Computed values

vdW-DF-C09 run on MgHg₃S₄ (space group Pm, no. 6) (remark: doubtful: it includes the strain energy of another functional's geometry) finished: formation energy = -0.8 eV per atom
PBE+D3(BJ) run on trigonal Te finished: unit-cell edge length a = 4.315 angstrom, lattice parameter c = 5.973 angstrom, mass density = 6.600 g/cc [experiment: a = 4.457, c = 5.929 Å (hexagonal (A8), 293 K), density 6.24 g/cm³ (hexagonal-rhombohedral, 293 K)]
HSE06@PBE run on In₃AlGa₂Se₆, atomically thin sheet, under an in-plane biaxial strain of +4.8% finished: theoretical band gap E_g = 1.6 eV
GGA-PBE run on BiNbO₄ (space group P-1, no. 2) (remark: doubtful: it includes the strain energy of another functional's geometry) finished: ΔE (vs. P-4m2 phase) = -280.2 meV per atom